Cu6PbWS8 in F-43m by r²SCAN -> average volume per atom 20.2 Å³ per atom
Cu5AgNi2 in I4/mmm by r²SCAN -> ρ 9.486 g cm⁻³, avg. NN distance r_NN 2.494 Å, a-axis length 3.653 Å, length of lattice vector c 14.24 Å, average of the 12 shortest interatomic distances from the Ag site 2.621 Å
Mg2CuScS4 in Pmm2 by GGA-PBEsol -> configurational energy (I-42m ordering taken as zero) 46.47 meV per atom
C2H6Br5SeTa in Cmc21 by rVV10 -> theoretical E_g (direct) 1.844 eV
Y3TiO6 in R3 by HSE (remark: doubtful: it includes the strain energy of another functional's geometry) -> ΔE_f -3.51 eV per atom
LaLuO3 in P3m1 by r²SCAN -> electron band mass 1.16 m_0
beta-O in R-3m, -1% biaxial strain in the (0001) plane by DFT-LDA -> net magnetization 1.00 μB per atom
BiAlO3 in R3m by rSCAN -> average volume per atom 11.1 Å³ per atom